When an In atom (bonded to 5 O; 2.87 Å from the defect) at interstitial H (charge +1; as a hydroxyl; nearest metals Ga at 2.5 Å, In at 2.6 Å, In at 2.7 Å, In at 2.9 Å and Ga at 2.9 Å) in a-InGaZnO<sub>4</sub> is calculated with LAK on r2SCAN geometries (remark: such values missed their lab check, which had only other elements; a learned potential made the glass; includes a lasting rearrangement of the glass), the nuclear quadrupole interaction constant C_Q(¹¹⁵In) is -201 MHz.
We ran DFT-r2SCAN on an In atom (bonded to 6 O at 2.11 to 2.25 Å) (the lower in coupling of 2 such) in amorphous In2O3 (defect-free, quenched sample 4) (remark: such values missed their lab check, which had only other elements; a learned potential made the glass) and found that its nuclear quadrupole interaction constant C_Q(¹¹⁵In) is 118 MHz and its η (EFG) is 0.59.
We ran HSE06 on r2SCAN geometries on an In atom (neighbours O at 2.09, 2.11, 2.12, 2.15 and 2.20 Å; nearest metal Zn at 3.01 Å; 2.45 Å from the defect) at an O vacancy (charge +2; the missing O was bonded to 2 In and 1 Ga; nearest metals In at 2.2 Å, In at 2.5 Å, Ga at 3.0 Å, Ga at 3.1 Å and In at 3.3 Å) in amorphous In-Ga-Zn oxide (In:Ga:Zn = 3:1:2) (remark: such values missed their lab check, which had only other elements; a learned potential made the glass; includes a lasting rearrangement of the glass) and found that its nuclear quadrupole interaction constant C_Q(¹¹⁵In) is 301 MHz and its η (EFG) is 0.74.
When an In atom (bonded to 5 O at 2.06 to 2.21 Å) in amorphous phase of In-Ga-Zn-O with 4:1:1 cation stoichiometry (defect-free quenched configuration #1) is calculated with HSE06 on r2SCAN geometries (remark: such values missed their lab check, which had only other elements; a learned potential made the glass), the nuclear quadrupole interaction constant C_Q(¹¹⁵In) is -265 MHz.
We ran HSE06 on r2SCAN geometries on an In atom (bonded to 5 O at 2.07 to 2.28 Å) in amorphous indium-zinc oxide (5:1 In:Zn) (defect-free quenched configuration #2) (remark: such values missed their lab check, which had only other elements; a learned potential made the glass) and found that its nuclear quadrupole interaction constant C_Q(¹¹⁵In) is 93 MHz.
When an In atom (bonded to 5 O; 3.19 Å from the defect) at an O vacancy holding one H (charge -1; as H on metal; the missing O was bonded to 2 In and 1 Ga; nearest metals Ga at 1.7 Å, In at 2.1 Å, Zn at 2.7 Å, In at 3.4 Å and Zn at 3.5 Å) in amorphous phase of In-Ga-Zn-O with 4:2:3 cation stoichiometry is calculated with DFT-r2SCAN (remark: such values missed their lab check, which had only other elements; a learned potential made the glass; it may ionize in a larger cell; metals trap two of the electrons, and in HSE06 such forms are almost never as stable as charge +1; includes a lasting rearrangement of the glass), the nuclear quadrupole interaction constant C_Q(¹¹⁵In) is 216 MHz and the η (EFG) is 0.63.
When an In atom (bonded to 6 O; 2.69 Å from the defect) at interstitial H (charge -1; as a hydroxyl; nearest metals Zn at 2.3 Å, In at 2.6 Å, In at 2.7 Å, In at 3.0 Å and In at 3.0 Å) in amorphous phase of In-Ga-Zn-O with 2:1:1 cation stoichiometry is calculated with DFT-r2SCAN (remark: such values missed their lab check, which had only other elements; a learned potential made the glass; it may ionize in a larger cell; metals trap two of the electrons, and in HSE06 such forms are almost never as stable as charge +1; the sign means little, as η is near 1), the nuclear quadrupole interaction constant C_Q(¹¹⁵In) is -123 MHz and the η (EFG) is 0.97.
We ran HSE06 on r2SCAN geometries on an In atom (bonded to 6 O; to 5 O without the defect; 3.45 Å from the defect) at interstitial H (charge -1; as H on metal; nearest metals In at 1.9 Å, In at 2.1 Å, Ga at 2.2 Å, Zn at 3.0 Å and Zn at 3.1 Å) in amorphous phase of In-Ga-Zn-O with 5:1:3 cation stoichiometry (remark: such values missed their lab check, which had only other elements; a learned potential made the glass; usually not the lowest form at this charge) and found that its nuclear quadrupole interaction constant C_Q(¹¹⁵In) is 373 MHz.